Computed values

Q: What does r2SCAN+rVV10 give for RbSc3Te5 [C2/m] (no spin)?
A: The enthalpy of formation is -1.46 eV per atom.